Simulation summary

formula & space group & case & functional & theoretical direct gap E$_g$,dir [eV] \\
\hline
O$_4$SiZr & Ima2, No. 46 & - & HSE06@PBE & 6.189 \\
LiNaNbO$_6$Ta & R3, No. 146 & -1.6% equibiaxial strain in (0001) & DFT-PBE & 3.329 \\